Calculated properties

According to r²SCAN, a TaMoN(001) slab [P4/nmm, no. 129] (slab: large) has an adsorption energy of OH by r2SCAN of -1.15 eV.
According to r²SCAN, the (0001) surface of Ti2InN [P63/mmc] (slab: large) has an adsorption energy of OH by r2SCAN of -2.936 eV.
At the r²SCAN level, an YZrGa(100) slab [I4/mmm, no. 139] (slab: large) shows an adsorption energy of OH by r2SCAN of -2.884 eV.
At the r²SCAN level, a Cs4RuO4(20-1) slab [C2/m, no. 12] shows an adsorption energy of OH by r2SCAN of -0.58 eV, an adsorption energy of OOH by r2SCAN of 2.33 eV and an adsorption energy of OH less that of OOH by r2SCAN of -2.914 eV.
At the r²SCAN level, TaIrSi [Pnma] (remark: −1.39 eV on another face) shows an adsorption energy of OH by r2SCAN of -1.597 eV.
According to r²SCAN, an YTa2N4(001) slab [Cmcm, no. 63] (slab: large) has an adsorption energy of OH by r2SCAN of -2.75 eV.
At the r²SCAN level, a Pd2Au(001) slab [C2/c, no. 15] shows an adsorption energy of OH by r2SCAN of 0.72 eV, an adsorption energy of OOH by r2SCAN of 3.85 eV and an adsorption energy of OH less that of OOH by r2SCAN of -3.135 eV.
According to r²SCAN, MoSi2-type Hf2Cu [I4/mmm, no. 139] (remark: −2.64 eV on another face) has an adsorption energy of OH by r2SCAN of -1.69 eV.